DFT results

r2SCAN predicts that a defect pair of a fluorine dopant on a nitrogen site and a fluorine dopant on a nitrogen site in α-gallium nitride (net charge +2 e) (remark: such values missed their lab check, which had only other elements) has an initial-state Ga 2p binding-energy shift from the perfect crystal (one atom 1.7 Å from the defect's centre) of 1.26 eV, an initial-state Ga 2p binding-energy shift from the perfect crystal (one atom 2.5 Å from the defect's centre, the lower in value of 2 sorts there) of 1.39 eV, an initial-state Ga 2p binding-energy shift from the perfect crystal (one atom 2.5 Å from the defect's centre, the higher in value of 2 sorts there) of 1.49 eV, an initial-state Ga 2p binding-energy shift from the perfect crystal (mean over 2 atoms 2.7 Å from the defect's centre) of 1.45 eV, an initial-state Ga 2p binding-energy shift from the perfect crystal (one atom 3.2 Å from the defect's centre) of 0.76 eV and an initial-state Ga 2p binding-energy shift from the perfect crystal (one atom 3.3 Å from the defect's centre) of 0.57 eV.